Computed values

formula & space group & functional & result \\
\hline
NH$_{4}$BAsO$_{4}$F & Cc, #9 & r²SCAN+rVV10 shifted to the HSE06 gap & refractive index at long wavelengths 1.59; electronic permittivity 2.52; refractive index at 589 nm 1.60; birefringence at long wavelengths 0.025; birefringence at 589 nm 0.026; Abbe number 70 \\
K$_{2}$NaV$_{3}$F$_{12}$ & R$\bar{3}$, #148 & r²SCAN+U & formation energy -3.17 eV per atom \\